Calculated properties

LAK on r2SCAN geometries run on amorphous multicomponent oxide with In, Ga and Zn cations in a mole ratio of 3:2:1, Ga atom (bonded to 5 O; 2.49 Å from the defect) at interstitial H (charge +1; as a hydroxyl; nearest metals Ga at 2.5 Å, In at 2.6 Å, In at 2.8 Å, In at 3.1 Å and In at 3.3 Å) (remark: such values missed their lab check; a learned potential made the glass) finished: ⁷¹Ga quadrupolar coupling constant C_Q = -14.0 MHz
LAK on r2SCAN geometries run on non-crystalline In-Ga oxide of metal composition In:Ga = 2:1, Ga atom (bonded to 6 O at 1.87 to 2.15 Å), defect-free, melt-quenched sample 4 (remark: such values missed their lab check; a learned potential made the glass) finished: ⁷¹Ga quadrupolar coupling constant C_Q = -13.0 MHz
DFT (r2SCAN) run on amorphous multicomponent oxide with In, Ga and Zn cations in a mole ratio of 2:3:1, Ga atom (with a share of the trapped electrons; neighbours O at 1.86, 1.87 and 1.93 Å; nearest metal Ga at 2.47 Å; 1.64 Å from the defect) at an O vacancy holding one H (charge -1; as H on metal; the missing O was bonded to 1 In, 2 Ga and 1 Zn; nearest metals Ga at 1.6 Å, Ga at 1.8 Å, Zn at 2.5 Å, In at 2.8 Å and Ga at 3.3 Å) (remark: such values missed their lab check; a learned potential made the glass; metals trap two of the electrons, and in HSE06 such forms are almost never as stable as charge +1) finished: ⁷¹Ga quadrupolar coupling constant C_Q = 28.1 MHz, quadrupolar asymmetry parameter η_Q = 0.18
DFT (r2SCAN) run on amorphous multicomponent oxide with In, Ga and Zn cations in a mole ratio of 1:4:1, Ga atom (bonded to 4 O; 3.11 Å from the defect) at interstitial H (charge -1; as H on metal; nearest metals Ga at 1.6 Å, Ga at 1.6 Å, Ga at 2.5 Å, Ga at 3.1 Å and Ga at 3.3 Å) (remark: such values missed their lab check; a learned potential made the glass; usually not the lowest form at this charge; includes a lasting rearrangement of the glass) finished: ⁷¹Ga quadrupolar coupling constant C_Q = -25.1 MHz, quadrupolar asymmetry parameter η_Q = 0.37
LAK on r2SCAN geometries run on non-crystalline Ga2O3, Ga atom (bonded to 4 O; to 5 O without the defect; 3.62 Å from the defect) at interstitial H (charge -1; as H on metal; nearest metals Ga at 1.6 Å, Ga at 1.8 Å, Ga at 3.3 Å, Ga at 3.3 Å and Ga at 3.4 Å) (remark: such values missed their lab check; a learned potential made the glass; usually not the lowest form at this charge) finished: ⁷¹Ga quadrupolar coupling constant C_Q = -24.4 MHz
DFT (r2SCAN) run on non-crystalline In-Ga oxide of metal composition In:Ga = 1:1, Ga atom (neighbours O at 1.81, 1.84, 1.88 and 1.89 Å; nearest metal Ga at 3.18 Å; 2.4 Å from the defect) at interstitial H (charge +1; as a hydroxyl; nearest metals Ga at 2.4 Å, Ga at 2.7 Å, In at 2.8 Å, In at 2.8 Å and In at 2.8 Å) (remark: such values missed their lab check; a learned potential made the glass) finished: ⁷¹Ga quadrupolar coupling constant C_Q = -15.4 MHz, quadrupolar asymmetry parameter η_Q = 0.31
HSE06 on r2SCAN geometries run on amorphous Ga-Zn oxide (Ga:Zn = 5:1), Ga atom (bonded to 5 O; 3.84 Å from the defect) at an O vacancy holding one H (charge +1; as H on metal; the missing O was bonded to 3 Ga; nearest metals Ga at 1.9 Å, Ga at 2.0 Å, Ga at 2.1 Å, Ga at 3.0 Å and Ga at 3.5 Å) (remark: such values missed their lab check; a learned potential made the glass) finished: ⁷¹Ga quadrupolar coupling constant C_Q = -21.1 MHz
LAK on r2SCAN geometries run on amorphous multicomponent oxide with In, Ga and Zn cations in a mole ratio of 5:1:3, Ga atom (bonded to 4 O; 2.71 Å from the defect) at interstitial H (charge -1; as a hydroxyl; nearest metals Zn at 2.6 Å, In at 2.6 Å, Ga at 2.6 Å, Zn at 2.6 Å and Ga at 2.7 Å) (remark: such values missed their lab check; a learned potential made the glass; it may ionize in a larger cell; metals trap two of the electrons, and in HSE06 such forms are almost never as stable as charge +1; includes a lasting rearrangement of the glass) finished: ⁷¹Ga quadrupolar coupling constant C_Q = -21.1 MHz
LAK on r2SCAN geometries run on amorphous In-Ga-Zn oxide (In:Ga:Zn = 5:1:6), Ga atom (bonded to 4 O; 2.24 Å from the defect) at interstitial H (charge -1; as H on metal; nearest metals In at 1.8 Å, Ga at 2.2 Å, Zn at 2.6 Å, Zn at 2.7 Å and Ga at 2.9 Å) (remark: such values missed their lab check; a learned potential made the glass; usually not the lowest form at this charge) finished: ⁷¹Ga quadrupolar coupling constant C_Q = -12.9 MHz
r2SCAN with semicore states run on non-crystalline Ga-Zn oxide of metal composition Ga:Zn = 2:1, Ga atom (bonded to 4 O at 1.82 to 1.92 Å), defect-free, melt-quenched sample 3 (remark: such values missed their lab check; a learned potential made the glass) finished: ⁷¹Ga quadrupolar coupling constant C_Q = 23.1 MHz
HSE06 on r2SCAN geometries run on non-crystalline Ga-Zn oxide of metal composition Ga:Zn = 1:2, Ga atom (with a share of the trapped electrons; neighbours O at 1.90, 1.90, 2.08 and 2.12 Å; nearest metal Zn at 2.85 Å; 1.8 Å from the defect) at an O vacancy (charge 0; the missing O was bonded to 1 Ga and 3 Zn; nearest metals Zn at 1.6 Å, Zn at 1.7 Å, Ga at 1.8 Å, Zn at 2.3 Å and Zn at 3.5 Å) (remark: such values missed their lab check; a learned potential made the glass; the sign means little, as η is near 1) finished: ⁷¹Ga quadrupolar coupling constant C_Q = 7.8 MHz, quadrupolar asymmetry parameter η_Q = 0.92
r2SCAN with semicore states run on amorphous multicomponent oxide with In, Ga and Zn cations in a mole ratio of 10:1:1, Ga atom (bonded to 4 O at 1.82 to 1.90 Å), defect-free, melt-quenched sample 5 (remark: such values missed their lab check; a learned potential made the glass) finished: ⁷¹Ga quadrupolar coupling constant C_Q = 21.1 MHz
DFT (r2SCAN) run on amorphous multicomponent oxide with In, Ga and Zn cations in a mole ratio of 2:1:3, Ga atom (bonded to 4 O; 3.78 Å from the defect) at interstitial H (charge +1; as a hydroxyl; nearest metals In at 2.7 Å, In at 2.8 Å, Zn at 2.8 Å, Zn at 2.8 Å and Ga at 3.1 Å) (remark: such values missed their lab check; a learned potential made the glass; includes a lasting rearrangement of the glass) finished: ⁷¹Ga quadrupolar coupling constant C_Q = 19.3 MHz, quadrupolar asymmetry parameter η_Q = 0.27
LAK on r2SCAN geometries run on non-crystalline Ga-Zn oxide of metal composition Ga:Zn = 1:5, Ga atom (bonded to 4 O; 3.30 Å from the defect) at interstitial H (charge -1; as a hydroxyl; nearest metals Zn at 2.4 Å, Zn at 2.5 Å, Zn at 2.5 Å, Zn at 2.8 Å and Zn at 3.1 Å) (remark: such values missed their lab check; a learned potential made the glass; it may ionize in a larger cell; metals trap two of the electrons, and in HSE06 such forms are almost never as stable as charge +1) finished: ⁷¹Ga quadrupolar coupling constant C_Q = -13.0 MHz
LAK on r2SCAN geometries run on amorphous Ga-Zn oxide (Ga:Zn = 1:1), Ga atom (bonded to 4 O at 1.84 to 1.91 Å) (the higher in coupling of 2 such), defect-free, quenched sample 8 (remark: such values missed their lab check; a learned potential made the glass) finished: ⁷¹Ga quadrupolar coupling constant C_Q = 10.4 MHz
HSE06 on r2SCAN geometries run on non-crystalline In-Ga oxide of metal composition In:Ga = 1:2, Ga atom (bonded to 5 O; 3.59 Å from the defect) at an O vacancy holding one H (charge -1; as H on metal; the missing O was bonded to 1 In and 2 Ga; nearest metals Ga at 1.8 Å, In at 2.1 Å, Ga at 2.4 Å, In at 3.0 Å and Ga at 3.6 Å) (remark: such values missed their lab check; a learned potential made the glass; it may ionize in a larger cell; metals trap two of the electrons, and in HSE06 such forms are almost never as stable as charge +1) finished: ⁷¹Ga quadrupolar coupling constant C_Q = 11.3 MHz
HSE06 on r2SCAN geometries run on amorphous multicomponent oxide with In, Ga and Zn cations in a mole ratio of 1:2:1, Ga atom (bonded to 4 O; 3.93 Å from the defect) at interstitial H (charge +1; as a hydroxyl; nearest metals Ga at 2.4 Å, Ga at 2.5 Å, In at 2.6 Å, Ga at 2.7 Å and In at 3.0 Å) (remark: such values missed their lab check; a learned potential made the glass) finished: ⁷¹Ga quadrupolar coupling constant C_Q = 15.1 MHz
LAK on r2SCAN geometries run on amorphous multicomponent oxide with In, Ga and Zn cations in a mole ratio of 1:1:4, Ga atom (bonded to 4 O; 2.76 Å from the defect) at interstitial H (charge -1; as a hydroxyl; nearest metals Zn at 2.3 Å, Zn at 2.7 Å, Zn at 2.7 Å, Ga at 2.8 Å and In at 2.8 Å) (remark: such values missed their lab check; a learned potential made the glass; metals trap two of the electrons, and in HSE06 such forms are almost never as stable as charge +1; includes a lasting rearrangement of the glass; the sign means little, as η is near 1) finished: ⁷¹Ga quadrupolar coupling constant C_Q = -5.8 MHz
r2SCAN with semicore states run on amorphous multicomponent oxide with In, Ga and Zn cations in a mole ratio of 1:3:6, Ga atom (bonded to 4 O at 1.82 to 1.88 Å), defect-free, melt-quenched sample 7 (remark: such values missed their lab check; a learned potential made the glass) finished: ⁷¹Ga quadrupolar coupling constant C_Q = -15.8 MHz
DFT (r2SCAN) run on amorphous In-Ga-Zn oxide (In:Ga:Zn = 1:1:2), Ga atom (neighbours O at 1.91, 1.92, 1.95 and 1.96 Å; H at 1.66 Å; nearest metal Ga at 3.17 Å; 1.66 Å from the defect) at interstitial H (charge -1; as H on metal; nearest metals Ga at 1.7 Å, In at 1.9 Å, Zn at 2.8 Å, Zn at 2.9 Å and Zn at 3.2 Å) (remark: such values missed their lab check; a learned potential made the glass; usually not the lowest form at this charge) finished: ⁷¹Ga quadrupolar coupling constant C_Q = -15.4 MHz, quadrupolar asymmetry parameter η_Q = 0.61
DFT (r2SCAN) run on amorphous multicomponent oxide with In, Ga and Zn cations in a mole ratio of 2:1:2, Ga atom (bonded to 4 O; 3.69 Å from the defect) at an O vacancy with one H 3.2 Å away (charge -1; as H on metal; the missing O was bonded to 1 In, 1 Ga and 2 Zn; the metals nearest to the vacant site are Ga at 1.5 Å, In at 1.9 Å, Zn at 2.2 Å, In at 3.0 Å and In at 3.6 Å) (remark: such values missed their lab check; a learned potential made the glass; metals trap two of the electrons, and in HSE06 such forms are almost never as stable as charge +1) finished: ⁷¹Ga quadrupolar coupling constant C_Q = 12.5 MHz, quadrupolar asymmetry parameter η_Q = 0.84
LAK on r2SCAN geometries run on amorphous In-Ga-Zn oxide (In:Ga:Zn = 1:3:2), Ga atom (bonded to 4 O; 2.65 Å from the defect) at interstitial H (charge -1; as H on metal; nearest metals Zn at 1.6 Å, Ga at 1.9 Å, Ga at 2.7 Å, Zn at 2.7 Å and Zn at 3.6 Å) (remark: such values missed their lab check; a learned potential made the glass; usually not the lowest form at this charge) finished: ⁷¹Ga quadrupolar coupling constant C_Q = 15.9 MHz
HSE06 on r2SCAN geometries run on amorphous multicomponent oxide with In, Ga and Zn cations in a mole ratio of 2:1:1, Ga atom (neighbours O at 1.86, 1.91, 1.96 and 1.97 Å; H at 1.79 Å; nearest metal Zn at 2.88 Å; 1.7 Å from the defect) at an O vacancy holding two H (charge +2; as one H on metal and a hydroxyl; the missing O was bonded to 1 In, 2 Ga and 1 Zn; nearest metals Ga at 1.7 Å, Zn at 2.0 Å, In at 2.2 Å, Ga at 2.9 Å and In at 3.8 Å) (remark: such values missed their lab check; a learned potential made the glass) finished: ⁷¹Ga quadrupolar coupling constant C_Q = 29.1 MHz, quadrupolar asymmetry parameter η_Q = 0.06
DFT (r2SCAN) run on amorphous InGaZnO4 (cooled at 3 K/ps), Ga atom (bonded to 5 O; 3.91 Å from the defect) at an O vacancy with one H 2.2 Å away (charge -1; as H on metal; the missing O was bonded to 1 In, 1 Ga and 2 Zn; the metals nearest to the vacant site are Ga at 1.7 Å, Zn at 1.8 Å, Zn at 2.3 Å, In at 2.4 Å and Zn at 2.9 Å) (remark: such values missed their lab check; a learned potential made the glass; metals trap two of the electrons, and in HSE06 such forms are almost never as stable as charge +1) finished: ⁷¹Ga quadrupolar coupling constant C_Q = -12.9 MHz, quadrupolar asymmetry parameter η_Q = 0.73